Simulation summary

According to ωB97X-D3(BJ), the gas-phase reaction Ru(cyclo[CHCHCHCHN])(EtCp) + SiF(OSiH3)3 → Ru(cyclo[CHCHCHCHN])F + Si(OSiH3)3(cyclo[C(CH2CH3)CHCHCHCH]) (second reactant: a molecular model of a fluoride; surface modeled: silica) has a Ru-F distance (new bond in the first product) of 1.89 Å, a Ru-F Mayer bond order (new bond in the first product) of 0.69, a Hirshfeld charge on the Ru in the first product of 0.43 e, a Si-C distance (new bond in the second product) of 1.88 Å, a Si-C Mayer bond order (new bond in the second product) of 0.92 and a Hirshfeld charge on the Si at the reaction site in the second product of 0.55 e.

At the ωB97X-V level, the pre-reaction complex of the gas-phase ligand exchange RuHF4 + AlH3 → RuH2F3 + AlH2F (on the quartet potential energy surface) shows a Ru-F distance (bond that the reaction breaks) of 2.06 Å, a Ru-F Mayer bond order (bond that the reaction breaks) of 0.34, a Al-H distance (bond that the reaction breaks) of 1.67 Å, a Al-H Mayer bond order (bond that the reaction breaks) of 0.70, a Ru-H distance (bond that the reaction forms) of 3.93 Å and a Ru-H Mayer bond order (bond that the reaction forms) of 0.00.

According to ωB97X-D3(BJ), the saddle point for the gas-phase RuF5 + HCOOH → Ru(HCOO)F4 + HF protonolysis reaction (S = 3/2) has a Ru-F distance (breaking bond) of 2.49 Å, a Ru-F Mayer bond order (breaking bond) of 0.22, a H-O distance (breaking bond) of 1.80 Å, a H-O Mayer bond order (breaking bond) of 0.02, a Ru-O distance (forming bond) of 2.02 Å and a Ru-O Mayer bond order (forming bond) of 0.99.

According to ωB97X-D3(BJ), the reactant complex of the gas-phase silylation RuF5 + Si2Cl6 → Ru(SiCl3)F4 + SiCl3F (quartet) has a Ru-F distance (bond that the reaction breaks) of 1.86 Å, a Ru-F Mayer bond order (bond that the reaction breaks) of 0.74, a Si-Si distance (bond that the reaction breaks) of 2.33 Å, a Si-Si Mayer bond order (bond that the reaction breaks) of 0.89, a Ru-Si distance (bond that the reaction forms) of 3.67 Å and a Ru-Si Mayer bond order (bond that the reaction forms) of 0.00.

At the ωB97X-D3(BJ) level, the gas-phase formation of RuOClF3 and Al(CH3)2F from RuOF4 and Al(CH3)2Cl via ligand exchange shows a Ru-F distance (reacting bond in the first reactant) of 1.83 Å, a Ru-F Mayer bond order (reacting bond in the first reactant) of 0.83, a Hirshfeld charge on the Ru in the first reactant of 1.00 e, a Al-Cl distance (reacting bond in the second reactant) of 2.11 Å, a Al-Cl Mayer bond order (reacting bond in the second reactant) of 1.14 and a Hirshfeld charge on the Al in the second reactant of 0.58 e.